TiNbGe2 (titanium niobium germanide) (Cmmm, no. 65) by LDA -> density of states within about 0.2 eV of the Fermi energy 0.550 states/eV per atom
MgPb (C2/m), (100) surface, 11.0 Å film by PBEsol (remark: doubtful) -> density of states within about 0.2 eV of the Fermi energy 0.465 states/eV per atom
alpha-zirconium monosilicide, (100) face, 13.9 Å thin film by LDA -> density of states within about 0.2 eV of the Fermi energy 0.542 states/eV per atom
zinc silicon diphosphide (ZnSiP2) (R3m, no. 160), (11-20) face, 5.7 Å thin film by PBEsol -> density of states within about 0.2 eV of the Fermi energy 0.391 states/eV per atom
HfNbO4 (hafnium niobium oxide) (P4/mmm, no. 123), (101) face, 8.7 Å thin film by PBE -> density of states within about 0.2 eV of the Fermi energy 0.760 states/eV per atom
intermetallic RuNiAl2, (110) film, approximately 10 Å thick, with Ge on the outermost Al sites by PBE -> density of states within about 0.2 eV of the Fermi energy 0.352 states/eV per atom
CSiTi2 (Pmc2_1, no. 26) by RPBE -> density of states within about 0.2 eV of the Fermi energy 0.257 states/eV per atom
CdGe2Li2Si (R3m, no. 160), (11-20) face, 8.7 Å thin film by PBE (remark: doubtful) -> density of states within about 0.2 eV of the Fermi energy 0.115 states/eV per atom
intermetallic NbRuAl2 (I-4m2, no. 119), (100) face, 7.9 Å thin film by PBEsol -> density of states within about 0.2 eV of the Fermi energy 0.421 states/eV per atom
TiTaGe2 (titanium tantalum germanide) (Amm2, no. 38), (010) face, 4.5 Å thin film by r2SCAN -> density of states within about 0.2 eV of the Fermi energy 0.930 states/eV per atom
ScTaGe4 (F222), (110) surface, 4.5 Å film by PBE -> density of states within about 0.2 eV of the Fermi energy 0.495 states/eV per atom
intermetallic Cu3Sn (Pmmn, no. 59), (100) face, 8.7 Å thin film by PBEsol -> density of states within about 0.2 eV of the Fermi energy 0.335 states/eV per atom